| formula | space group | system | functional | distance from the Fe atom to its nearest neighbour, As (charge 0) [Å] | displacement of the Fe atom from the lattice site (charge 0) [Å] | distance from the Fe atom to its nearest neighbour, As (charge -1) [Å] | displacement of the Fe atom from the lattice site (charge -1) [Å] |
|---|---|---|---|---|---|---|---|
| InAl3As4 | P-43m | Fe on In's site, an ordered alloy | DD-RSH-CAM | 2.49 | 0.00 | 2.52 | 0.00 |